Simulation summary

Crystal  Space group  System  Theory  Remark  Result
intermetallic Sc2ZrMg  Pmmm  -  MS-B86bl  -  ⟨v_F⟩ 2.024 10⁵ m/s
SnF2Cl2  P2/c  at 4.5 GPa  r2SCAN+D3(BJ)  without LO-TO splitting  top zone-centre optical mode 504 1/cm
ZrMoSe4  C2/m  -  rVV10  -  volume 23 Å³ per atom
intermetallic BeRu3Ti4  Im-3m  -  PBEsol  -  volume 14 Å³ per atom